Task: estimate the r²SCAN+rVV10 result for a polar Pca2_1 Hf0.5Zr0.5O2(001) slab between two TaC(110) electrodes held at the same potential (thickness 8 cation planes, ordered alloy, rock-salt TaC strained to the film's in-plane lattice, abrupt single-domain, P relative to the cubic fluorite reference, cation planes counted from the interface P points away from) (remark: not checked against measurements).
Answer: layer-resolved out-of-plane cation–anion polar shift (cation layer 2) 0.18 Å, layer-resolved out-of-plane cation–anion polar shift (cation layer 3) 0.23 Å, layer-resolved out-of-plane cation–anion polar shift (cation layer 4) 0.23 Å, layer-resolved out-of-plane cation–anion polar shift (cation layer 5) 0.23 Å, layer-resolved out-of-plane cation–anion polar shift (cation layer 6) 0.22 Å and layer-resolved out-of-plane cation–anion polar shift (cation layer 7) 0.18 Å